Simulation summary

formula  system  functional  bond length from Mn to the ligand's carboxyl O [Å]  bond length from Mn to the ligand's alcohol OH [Å]  shortest bond length from Mn to water [Å]  longest bond length from Mn to water [Å]
aqueous-phase [Mn(C4H5O6)(H2O)4]+  octahedral, sextet, ligand bound by 1 alcohol OH and 1 carboxyl O, protonated at alcohol O, carboxyl O and coordinated alcohol O; ligand, in any protonation state: L-tartrate  B3LYP-D4/C-PCM with no outer waters  2.125  2.271  2.198  2.225